Computed values

Im-3m V(110) on F-43m CdSe(110) by r2SCAN+rVV10 → shortest distance across 2.44 Å, interface dipole 0.42 eV
Pm-3m PrMg(110) on R3m BaTiO3(11-20) by r2SCAN+rVV10 → shortest distance across 2.08 Å, interface dipole -0.14 eV
film of Ag3Sn(100) (Pmmn) on LiO(0001) (P63/mmc) by r2SCAN+rVV10 → shortest distance across 2.79 Å, interface dipole 1.52 eV
film of InTe(100) (Fm-3m) on ZnSe(110) (F-43m) by r2SCAN+rVV10 → shortest distance across 2.78 Å, interface dipole -0.54 eV
C2/m Al2O3(100) on Fd-3m ZnCr2O4(100) by r2SCAN+rVV10 → shortest distance across 1.89 Å, interface dipole 0.52 eV
P6/mmm YCo5(0001) on R-3m Sb2Te3(0001) by r2SCAN+rVV10 → shortest distance across 2.53 Å, interface dipole -0.07 eV
film of TbMg(111) (Pm-3m) on La2O3(0001) (P-3m1) by r2SCAN+rVV10 → shortest distance across 2.06 Å, interface dipole 0.42 eV
film of PrH2(111) (Fm-3m) on GaSe(0001) (P-6m2) by r2SCAN+rVV10 → shortest distance across 3.00 Å, interface dipole -0.66 eV
film of PtIn2(111) (Fm-3m) on ZnS(0001)A (P63mc) [4H polytype] by r2SCAN+rVV10 → shortest distance across 2.33 Å, interface dipole -0.96 eV
film of WN(10-12) (P-6m2) on AgInS2(110) (I-42d) by r2SCAN+rVV10 → shortest distance across 2.29 Å, interface dipole -0.07 eV
film of TiAlN2(001) (P4/mmm) [rock salt (100)] on SrAs(10-10) (P-62m) by r2SCAN+rVV10 → shortest distance across 2.60 Å, interface dipole -0.98 eV
film of VH2(111) (Fm-3m) on Sr2Ge(001) (Pnma) by r2SCAN+rVV10 → shortest distance across 2.38 Å, interface dipole 2.24 eV
film of ScAl3(110) (Pm-3m) on CuAlTe2(110) (I-42d) by r2SCAN+rVV10 → shortest distance across 2.42 Å, interface dipole -0.86 eV
film of MgAu(110) (Pm-3m) on Y2O3(110) (Ia-3) by r2SCAN+rVV10 → shortest distance across 1.94 Å, interface dipole 1.94 eV
film of ZrSi2(010) (Cmcm) on SrNb2O6(010) (P21/c) by r2SCAN+rVV10 → shortest distance across 2.04 Å, interface dipole 0.01 eV
film of Co(111) (Fm-3m) on GaPO4(0001) (P3121) by r2SCAN+rVV10 → shortest distance across 1.96 Å, interface dipole -0.98 eV
film of V2AlC(0001) (P63/mmc) on SrAu2O4(110) (I41/a) by r2SCAN+rVV10 → shortest distance across 1.92 Å, interface dipole -0.15 eV
Cmcm TiSi2(021) on Fd-3m La2Zr2O7(110) by r2SCAN+rVV10 → shortest distance across 1.68 Å, interface dipole 2.15 eV
I4/mmm Pt2Si(112) on P-3m1 Ge2Sb2Te5(0001) by r2SCAN+rVV10 → shortest distance across 2.77 Å, interface dipole 0.89 eV
film of TiGe2(111) (Fddd) on MoTe2(0001) (P63/mmc) by r2SCAN+rVV10 → shortest distance across 3.30 Å, interface dipole 0.06 eV
film of TiSi(001) (Pnma) on CaMg2As2(0001) (P-3m1) by r2SCAN+rVV10 → shortest distance across 2.57 Å, interface dipole 0.82 eV
film of BiPO4(10-10) (P3121) on Ca4Sb2O(001) (I4/mmm) by r2SCAN+rVV10 → shortest distance across 2.13 Å
Imma BaAg2(011) on Immm K2PtS2(011) by r2SCAN+rVV10 → shortest distance across 3.10 Å, interface dipole 0.52 eV
film of MoC(11-20) (P-6m2) on Ag2ZnSnS4(103) (I-42m) by r2SCAN+rVV10 → shortest distance across 1.76 Å, interface dipole -1.41 eV